formula, symmetry, case, method, remark, result
W, Im-3m, "interstitial He at the 1/2⟨111⟩ screw dislocation, Burgers vector 1/2⟨111⟩, line along ⟨111⟩, one defect per 8.2 Å of line", RPBE on PBEsol geometries, the same calculation in r2SCAN missed its lab check, dislocation binding energy Eb (Eb > 0 means attraction) 1.36 eV
CHF3 adsorbed on bare Cu2O(111), -, "coverage 0.81 per nm², intact", HSE06-D3//r²SCAN+rVV10, "not checked against measurements; the surface is metastable, as it has a lower form", "adsorption energy, defined as E(adsorbate/surface) − E(surface) − E(free adsorbate) -0.32 eV"
neutral Se atom interacting with a neutral Cs atom in vacuum, -, "lowest potential curve found, separated-atom asymptote set to zero", scalar-relativistic MP2, not checked against measurements, energy relative to the separated atoms at R = 0.7 Å 921.2 eV; energy relative to the separated atoms at R = 0.8 Å 560.0 eV; energy relative to the separated atoms at R = 0.9 Å 352.0 eV; energy relative to the separated atoms at R = 1 Å 230.9 eV; energy relative to the separated atoms at R = 1.1 Å 156.3 eV; energy relative to the separated atoms at R = 1.2 Å 107.2 eV
amorphous InGaZnO4, -, "11 O atoms (those within 4 Å of the defect) at an O vacancy (charge 0; the missing O was bonded to 3 In and 1 Zn; nearest metals Zn at 1.6 Å, In at 1.6 Å, In at 2.3 Å, In at 2.5 Å and Ga at 3.6 Å)", DFT (r2SCAN), not checked against measurements; a learned potential made the glass, initial-state contribution to the mean oxygen 1s binding-energy shift from the same atoms in the absence of the defect 0.09 eV
reaction Sc(Me-amd)Cp2(g) + Al(N(CH3)2)3(g) → ScAl(s) + 3 CH3NCH2(g) + 6 C2H2(g) + 2 HCN(g) + 4 H2(g), -, "Me-amd: N,N'-dimethylacetamidinate", ωB97M(2) with measured sublimation enthalpies and rev-vdW-DF2's formation energy of the solid, the same calculation in ωB97M-V missed its lab check, "change in enthalpy on reaction, ΔH, at 298 K 22.14 eV"
4H-SiC (P63mc) doped with aluminum to 1.0×10²¹ cm⁻³ (2.08% of the carbon sites), -, "neutral impurity under periodic boundary conditions, hexagonal-layer site surrounded by 4 Si, site-symmetry group 3m, cell held at the undoped r2SCAN lattice, without spin-orbit coupling", LAK on r²SCAN geometries, "not checked against measurements; another form is close in energy, and other methods may prefer it; the valence band edge is ill-defined", calculated mean energy of the lowest minority-spin impurity band in the gap (above the valence band edge) 0.93 eV; calculated bottom of the lowest minority-spin impurity band in the gap (above the valence band edge) 0.91 eV; calculated top of the lowest minority-spin impurity band in the gap (above the valence band edge) 0.95 eV; occupied fraction of the lowest minority-spin defect band inside the band gap 100 %; share on Al of the lowest minority-spin impurity band in the gap 20 %; contribution from atoms neighbouring the Al impurity to the lowest-lying minority-spin defect band in the gap 31 %
rutile TiO2, -, "(110) film at +1% biaxial strain, space group Imma", DFT (LDA), not checked against measurements, elastic strain energy relative to the stress-free state 11.1 meV per formula unit; in-plane stress (σxx + σyy)/2 (tensile positive) 5.2 GPa
S_Ni at the Σ5 (210)[001] STGB of CsCl-type NiAl, -, Γ = 1/0.73 atoms/nm², DFT (r2SCAN), not checked against measurements; the host has moments that may be an artifact, "Rice-Wang strengthening energy per solute atom (positive = strengthening, negative = embrittling), solute left at its as-cleaved site -2.73 eV; ΔW_sep (solute at its as-cleaved surface site) -0.60 J/m2; solute segregation energy to the free surface of NiAl, substitutional bulk reference, no migration to another surface site after cleavage (negative favours segregation) -4.22 eV"